{"formula": "Ba2LaNbO6", "sg": "C2/m", "case": "under biaxial strain of +2% in the (001) plane, other dimensions fixed", "xc": "GGA-PBEsol", "hole mass (harmonic mean over directions) [m_e]": 2.012, "energy relative to the unstrained cell [meV/atom]": 9.983, "mean in-plane stress, positive in tension [GPa]": 5.102}
{"formula": "ordered AlSe0.5S0.5", "sg": "P-6m2", "xc": "PBE+D3(BJ)", "bulk modulus [GPa]": 32}
{"formula": "ordered Si0.5Ge0.5", "sg": "P-6m2", "xc": "GGA-PBE", "elastic constant C33 [GPa]": 177.5, "elastic constant C44 [GPa]": 43.55}
{"formula": "ordered In0.5Ga0.5As", "sg": "P3m1", "case": "constrained to the InGaSb2 lattice", "xc": "PET-OMat-S (machine-learned potential)", "lowest optical phonon at the zone centre (negative if imaginary) [cm⁻¹]": 53.99}